{"formula": "gaseous GeCl3Br", "case": "name: bromotrichlorogermane", "xc": "G0W0@ωB97X-D3(BJ)//ωB97X-D3(BJ)", "binding energy of occupied level 7 (counted from the highest, with levels of like energy grouped) [eV]": 18.5}
{"formula": "gaseous SiH2(OEt)", "case": "name: ethoxodihydridosilicon", "xc": "G0W0@ωB97X-D3(BJ)//ωB97X-D3(BJ)", "remark": "not checked against measurements", "binding energy of occupied level 7 (counted from the highest, with levels of like energy grouped) [eV]": 14.8, "binding energy of occupied level 8 (counted from the highest, with levels of like energy grouped) [eV]": 15.4, "binding energy of occupied level 9 (counted from the highest, with levels of like energy grouped) [eV]": 15.7, "binding energy of occupied level 10 (counted from the highest, with levels of like energy grouped) [eV]": 16.6, "binding energy of occupied level 11 (counted from the highest, with levels of like energy grouped) [eV]": 18.0, "binding energy of occupied level 12 (counted from the highest, with levels of like energy grouped) [eV]": 18.3}
{"formula": "gaseous TaF3(NH2)", "case": "name: amidotrifluorotantalum", "xc": "G0W0@ωB97X-D3(BJ)//ωB97X-D3(BJ)", "remark": "not checked against measurements", "binding energy of occupied level 7 (counted from the highest, with levels of like energy grouped) [eV]": 16.1, "binding energy of occupied level 8 (counted from the highest, with levels of like energy grouped) [eV]": 16.6, "binding energy of occupied level 9 (counted from the highest, with levels of like energy grouped) [eV]": 17.4, "binding energy of occupied level 10 (counted from the highest, with levels of like energy grouped) [eV]": 27.0, "binding energy of occupied level 11 (counted from the highest, with levels of like energy grouped) [eV]": 35.9}
{"formula": "gaseous MnCp(OH)", "case": "name: (cyclopentadienyl)(hydroxo)manganese", "xc": "G0W0@ωB97X-D3(BJ)//ωB97X-D3(BJ)", "remark": "not checked against measurements", "binding energy of occupied level 7 (counted from the highest, with levels of like energy grouped) [eV]": 11.3, "binding energy of occupied level 8 (counted from the highest, with levels of like energy grouped) [eV]": 12.0, "binding energy of occupied level 9 (counted from the highest, with levels of like energy grouped) [eV]": 12.4, "binding energy of occupied level 10 (counted from the highest, with levels of like energy grouped) [eV]": 13.3, "binding energy of occupied level 11 (counted from the highest, with levels of like energy grouped) [eV]": 13.5, "binding energy of occupied level 12 (counted from the highest, with levels of like energy grouped) [eV]": 13.8}
{"formula": "gaseous Ge(hmds)(OH)", "case": "name: (bis(trimethylsilyl)amido)(hydroxo)germanium", "xc": "G0W0@ωB97X-D3(BJ)//ωB97X-D3(BJ)", "binding energy of occupied level 7 (counted from the highest, with levels of like energy grouped) [eV]": 11.8, "binding energy of occupied level 8 (counted from the highest, with levels of like energy grouped) [eV]": 12.5, "binding energy of occupied level 9 (counted from the highest, with levels of like energy grouped) [eV]": 13.2, "binding energy of occupied level 10 (counted from the highest, with levels of like energy grouped) [eV]": 13.6, "binding energy of occupied level 11 (counted from the highest, with levels of like energy grouped) [eV]": 13.6, "binding energy of occupied level 12 (counted from the highest, with levels of like energy grouped) [eV]": 13.7}
{"formula": "gaseous TiF3(OH)", "case": "name: trifluoro(hydroxo)titanium", "xc": "G0W0@ωB97X-D3(BJ)//ωB97X-D3(BJ)", "remark": "not checked against measurements", "binding energy of occupied level 7 (counted from the highest, with levels of like energy grouped) [eV]": 18.3, "binding energy of occupied level 8 (counted from the highest, with levels of like energy grouped) [eV]": 31.7, "binding energy of occupied level 9 (counted from the highest, with levels of like energy grouped) [eV]": 36.3}
{"formula": "gaseous ZrCpMe3", "case": "name: (cyclopentadienyl)trimethylzirconium", "xc": "G0W0@ωB97X-D3(BJ)//ωB97X-D3(BJ)", "remark": "not checked against measurements", "binding energy of occupied level 7 (counted from the highest, with levels of like energy grouped) [eV]": 13.5, "binding energy of occupied level 8 (counted from the highest, with levels of like energy grouped) [eV]": 14.1, "binding energy of occupied level 9 (counted from the highest, with levels of like energy grouped) [eV]": 17.8, "binding energy of occupied level 10 (counted from the highest, with levels of like energy grouped) [eV]": 18.3, "binding energy of occupied level 11 (counted from the highest, with levels of like energy grouped) [eV]": 21.0, "binding energy of occupied level 12 (counted from the highest, with levels of like energy grouped) [eV]": 22.8}
{"formula": "gaseous Co(CO)2(NO)(NMe3)", "case": "name: dicarbonyl(nitrosyl)(trimethylamine)cobalt", "xc": "G0W0@ωB97X-D3(BJ)//ωB97X-D3(BJ)", "remark": "not checked against measurements; spin-contaminated", "binding energy of occupied level 7 (counted from the highest, with levels of like energy grouped) [eV]": 9.2, "binding energy of occupied level 8 (counted from the highest, with levels of like energy grouped) [eV]": 10.8, "binding energy of occupied level 9 (counted from the highest, with levels of like energy grouped) [eV]": 11.1, "binding energy of occupied level 10 (counted from the highest, with levels of like energy grouped) [eV]": 13.7, "binding energy of occupied level 11 (counted from the highest, with levels of like energy grouped) [eV]": 14.0, "binding energy of occupied level 12 (counted from the highest, with levels of like energy grouped) [eV]": 14.1}